{"compound": "tetragonal ZrW4N5", "space_group": "I4/m", "method": "MACE-MPA-0 (machine-learned potential)", "lowest optical-branch frequency at the BZ center (negative for an imaginary mode) [cm⁻¹]": -54.79}
{"compound": "orthorhombic Zn4S2SeTe", "space_group": "Pmm2", "system": "(010)-plane biaxial strain: -3%", "method": "PBEsol", "lowest optical-branch frequency at the BZ center (negative for an imaginary mode) [cm⁻¹]": 38.79}
{"compound": "In3GaSe3S", "system": "2D sheet, -0.75% in-plane biaxial strain", "method": "PBEsol", "lowest optical-branch frequency at the BZ center (negative for an imaginary mode) [cm⁻¹]": 41.43}
{"compound": "rhombohedral MgZnO2", "space_group": "R3m", "system": "(10-10)-plane biaxial strain: -1%", "method": "PBE", "lowest optical-branch frequency at the BZ center (negative for an imaginary mode) [cm⁻¹]": 115.8, "relative permittivity εr (electronic contribution, averaged over directions)": 3.822, "mean long-wavelength refractive index": 1.955}
{"compound": "cubic perovskite calcium zirconium oxide", "method": "WC", "lowest optical-branch frequency at the BZ center (negative for an imaginary mode) [cm⁻¹]": -173.6}
{"compound": "orthorhombic FeCoNi", "space_group": "Amm2", "method": "MACE-MPA-0 (machine-learned potential)", "lowest optical-branch frequency at the BZ center (negative for an imaginary mode) [cm⁻¹]": 92.67}
{"compound": "CuAu-type InGaAs2", "method": "r2SCAN+D4", "lowest optical-branch frequency at the BZ center (negative for an imaginary mode) [cm⁻¹]": 57.71}
{"compound": "rhombohedral CdSnF6", "space_group": "R-3", "method": "PBE", "lowest optical-branch frequency at the BZ center (negative for an imaginary mode) [cm⁻¹]": 76.04, "relative permittivity εr (electronic contribution, averaged over directions)": 2.244, "mean long-wavelength refractive index": 1.498, "optical anisotropy Δn (ne − no)": 0.013}
{"compound": "trigonal YScAlN3", "space_group": "P3m1", "system": "+2.4% [1-100] uniaxial strain, lateral dimensions fixed", "method": "LDA", "lowest optical-branch frequency at the BZ center (negative for an imaginary mode) [cm⁻¹]": 142.3}
{"compound": "ε-FeSi", "space_group": "P213", "system": "+0.8% biaxial strain in the (001) plane", "method": "r2SCAN", "lowest optical-branch frequency at the BZ center (negative for an imaginary mode) [cm⁻¹]": 226.5}
{"compound": "trigonal CoNiTe2", "space_group": "P-3m1", "system": "at p = 20 GPa", "method": "r2SCAN", "lowest optical-branch frequency at the BZ center (negative for an imaginary mode) [cm⁻¹]": 135.5}
{"compound": "trigonal Cs5RbI6", "space_group": "P-3m1", "method": "SevenNet-0 (machine-learned potential)", "lowest optical-branch frequency at the BZ center (negative for an imaginary mode) [cm⁻¹]": 16.45}